Computed values

With ωB97M-V/SMD//B3LYP-D4 with no outer waters, we obtain for the uncharged aqueous species [Ce(C6H4O2)(OH)(H2O)4] (distorted pentagonal bipyramidal, doublet, ligand bound by 2 phenolic O; ligand, in any protonation state: catecholate) a lowest Wiberg bond order from Ce to the ligand's phenolic O of 0.52, a highest Wiberg bond order from Ce to the ligand's phenolic O of 0.53, a Ce–OH Wiberg bond index of 0.81, a smallest Wiberg bond order among the Ce–OH2 bonds of 0.22 and a maximum Ce–OH₂ Wiberg bond index of 0.25.